We ran r2SCAN with HSE06 band edges on C incorporated on the O sublattice in scandium selenite (P63/m) (12i site at (0.17, 0.75, 0.58), under the growth conditions most favorable for the defect) (remark: further charges may be stable) and found that its formation energy with Fermi level at valence band top (charge +3) is -0.36 eV, its formation energy with Fermi level at valence band top (charge +2) is 0.88 eV, its formation energy with Fermi level at valence band top (charge +1) is 2.97 eV, its formation energy with Fermi level at valence band top (charge 0) is 5.83 eV, its formation energy with Fermi level at valence band top (charge -1) is 9.57 eV and its formation energy with Fermi level at valence band top (charge -2) is 13.37 eV.

When a Ta vacancy in Li5TaO5 (C2/m) (defect formation energy minimized over growth conditions) is calculated with r2SCAN with HSE06 band edges (remark: further charges may be stable), the formation energy with Fermi level at valence band top (charge 0) is 5.39 eV, the formation energy with Fermi level at valence band top (charge -1) is 7.39 eV, the formation energy with Fermi level at valence band top (charge -2) is 9.35 eV, the formation energy with Fermi level at valence band top (charge -3) is 12.07 eV, the formation energy with Fermi level at valence band top (charge -4) is 15.42 eV and the formation energy with Fermi level at valence band top (charge -5) is 19.20 eV.

We ran r2SCAN with HSE06 band edges on a H interstitial defect in tetragonal beta-bismuth(III) oxide (defect formation energy minimized over growth conditions) and found that its formation energy with Fermi level at valence band top (charge +1) is -1.79 eV, its formation energy with Fermi level at valence band top (charge 0) is 0.88 eV and its formation energy with Fermi level at valence band top (charge -1) is 4.02 eV.

We ran r2SCAN with HSE06 band edges on Sm incorporated on the La sublattice in rhombohedral perovskite LAO (defect formation energy minimized over growth conditions) and found that its formation energy with Fermi level at valence band top (charge 0) is 0.21 eV.

When a H interstitial defect in KNbS2 (P63/mmc) (defect formation energy minimized over growth conditions) is calculated with r2SCAN with HSE06 band edges (remark: further charges may be stable), the formation energy with Fermi level at valence band top (charge +1) is 1.02 eV, the formation energy with Fermi level at valence band top (charge 0) is 1.96 eV and the formation energy with Fermi level at valence band top (charge -1) is 2.75 eV.

When F incorporated on the S sublattice in MgMo3S4 (P-1) (2i site at (0.21, 0.67, 0.2), under the growth conditions most favorable for the defect) is calculated with r2SCAN with HSE06 band edges, the formation energy with Fermi level at valence band top (charge +1) is 1.67 eV, the formation energy with Fermi level at valence band top (charge -1) is 3.23 eV, the formation energy with Fermi level at valence band top (charge -2) is 5.40 eV and the formation energy with Fermi level at valence band top (charge -3) is 7.77 eV.

When a Te interstitial in ordered CdTe0.75Se0.25 (Pmm2) (defect formation energy minimized over growth conditions) is calculated with r2SCAN+rVV10 with HSE06 band edges, the formation energy with Fermi level at valence band top (charge +2) is 1.25 eV, the formation energy with Fermi level at valence band top (charge +1) is 1.33 eV and the formation energy with Fermi level at valence band top (charge 0) is 1.50 eV.

When Li incorporated on the Mg sublattice in SrMg2Sb2 (P-3m1) (defect formation energy minimized over growth conditions) is calculated with r2SCAN+rVV10 with HSE06 band edges, the formation energy with Fermi level at valence band top (charge 0) is 0.67 eV and the formation energy with Fermi level at valence band top (charge -1) is 0.70 eV.